[r2SCAN meta-GGA] ZrO in C2/m, (101)-oriented surface: surface formation energy = 1.28 J m⁻²
[r2SCAN meta-GGA] Ga₄Co₂Mn in P4/mmm, (112)-oriented surface: surface formation energy = 1.43 J m⁻²
[r2SCAN+rVV10] CuPrRaS₃ in Pnma, (013)-oriented surface: surface formation energy = 0.77 J m⁻²
[r2SCAN meta-GGA] YGaAl in P63/mmc, (11-28) surface: surface formation energy = 1.31 J m⁻²
[r2SCAN+rVV10] Bi2SeS2 in R-3m, (0001) surface: surface formation energy = 0.14 J m⁻²
[r2SCAN meta-GGA] G-phase Al₁₂Mn, (211)-oriented surface: surface formation energy = 1.21 J m⁻²
[r2SCAN meta-GGA] Ta7Mo2Ga3 in P42/mmc, (110) surface: surface formation energy = 2.27 J m⁻²
[r2SCAN+rVV10] WTeI in F-43m, (100) surface: surface formation energy = 0.33 J m⁻²
[r2SCAN+rVV10] Ta₃YS₆ in P6₃22, (0001)-oriented surface: surface formation energy = 1.24 J m⁻²
[r2SCAN meta-GGA] Be₂Si₇S₁₆ in I4̄2m, (100)-oriented surface: surface formation energy = 0.09 J m⁻²
[r2SCAN meta-GGA] LiNi2Sn in Fm-3m, (331) surface, no spin: surface formation energy = 1.19 J m⁻²
[r2SCAN meta-GGA] LiY2Mg2AlB12 in Pnma, (011) surface: surface formation energy = 2.16 J m⁻²